DFT results

Nb3Ru4Ti (I4/mmm), on the lattice of Nb3Ru4Cu by PBEsol -> mean nearest-neighbor separation 2.659 Å, average of the 14 shortest interatomic distances from the Ti site 2.835 Å
CdHg$_{2}$S$_{3}$ (Cc) by HSE06 -> calculated direct gap E$_{g}$,dir 0.945 eV, median photon energy of the optical transitions 5.113 eV